Within r2SCAN+SOC, LuAuAl in P31m is found to have a density of states within about 0.4 eV of the Fermi level of 0.449 states/eV per atom. Within PBEsol+DMFT, Ni₃AgAl₄ in R3m is found to have a largest lasting moment of a d shell in the paramagnet of 0.414 μB, a largest instantaneous moment of a d shell of 1.030 μB and a mass enhancement of the quasiparticles of 2.244. A vanadium atom occupying a cadmium lattice site (site 1 of 2) in ordered Mg₀.₄Cd₀.₆Te in Cm (1 in every 9 substituted) was studied in LDA, where its net spin moment of the cell equals 2.977 μB and its largest spin moment on one atom equals 2.498 μB. NaCl-type TmAs was studied in OFR2, where its net moment equals 0.85 μB per atom. Within r2SCAN, the (311) surface of Cr in Im-3m (5.5 Å film) is found to have a density of states within about 0.2 eV of the Fermi level of 0.930 states/eV per atom. The (110) surface plane of rock-salt LiI (4.2 Å slab) was studied in HSE06, where its electron affinity equals 1.90 eV. In the lab, LiI (Fm-3m) shows an electron affinity of 1.4 eV. Within HSE06, the (100) surface of SrLa4Te5 in I4/mmm (6.8 Å film) is found to have a density of states within about 0.2 eV of the Fermi level of 0.427 states/eV per atom. Within MACE-MPA-0 (machine-learned potential), a neutral magnesium-site vacancy (V_Mg) (next to 8 Mg) in D03 Mg₃Y (32-atom simulation cell, Y-rich chemical potentials) is found to have a defect formation energy of 1.66 eV. Within LDA, the (010) surface plane of CuInS₂ in Pna2₁ (7.7 Å slab) is found to have an electron affinity of 4.38 eV. As measured, CuInS2 (chalcopyrite, I-42d) has an electron affinity of 4.04 eV. A neutral scandium-site vacancy (V_Sc) (site 2 of 2) in Y₂Sc₂GaN₅ in R3m (30-site supercell, all Δμ = 0 relative to the elemental phases) was studied in r2SCAN, where its defect formation energy equals 10.28 eV. Li substituting for Pd in TiPd2 in I4/mmm (1 in 18) was studied in r2SCAN-L, where its density of states within about 0.4 eV of the Fermi level equals 0.619 states/eV per atom. ScAg₃As₂O₇N in P1 (dopant pair: middle) was studied in PBEsol (remark: doubtful), where its calculated widest gap near the Fermi level equals 0.952 eV.